Simulation summary

amorphous In-Ga oxide (In:Ga = 2:1), Ga atom (bonded to 5 O; 2.54 Å from the defect) at an O vacancy with one H 2.8 Å away (charge -1; as H on metal; the missing O was bonded to 2 In and 2 Ga; the metals nearest to the vacant site are In at 1.8 Å, Ga at 1.9 Å, In at 2.2 Å, Ga at 2.5 Å and Ga at 3.6 Å) by HSE06 on r2SCAN geometries (remark: such values missed their lab check; a learned potential made the glass; metals trap two of the electrons, and in HSE06 such forms are almost never as stable as charge +1; includes a lasting rearrangement of the glass) → ⁷¹Ga quadrupolar coupling constant C_Q 20.7 MHz
the reaction HCOOH* → HCO* + OH* on Rh(211) precovered with 1.7 hfac per nm², 1.78 nm² cell, hfac: hexafluoroacetylacetonate by rev-vdW-DF2 (remark: this method missed its lab check on clean surfaces' barriers; the layer has a lower arrangement that the search missed; the search may have missed a lower arrangement of the layer; the clean surface's cell may differ in width) → ΔΔE_TS (covered − clean, each vs. gas phase) 0.01 eV
bare α-Al2O3(0001), N atom (bonded to 2 C and Ta) of intact adsorbed Ta(NtBu)(NEt2)3, coverage 0.73 per nm² by PBEsol ΔSCF on r2SCAN+rVV10 geometries (remark: its lab check passed, but had no case like this; partly dissociated, with a bond stretched by over 18%) → N 1s binding energy (referenced to the vacuum level of the adsorbate-free surface, calibrated to one measured line) 403.43 eV
Y_Hf at the (-111) twin boundary in monoclinic HfO2, charge -1, one solute atom per 1.32 nm² by DD-PBE0 (remark: not checked against measurements; no finite-size charge correction; the two grains differ in potential) → minimum segregation energy over all sites, relative to a substitutional site in bulk HfO2 (negative if bound) -0.68 eV